Simulation summary

monoclinic Mg₃SSeTe (No. 8) / SevenNet-0 (machine-learned potential) / lowest optical phonon frequency at Γ (imaginary shown as negative): 66.88 cm⁻¹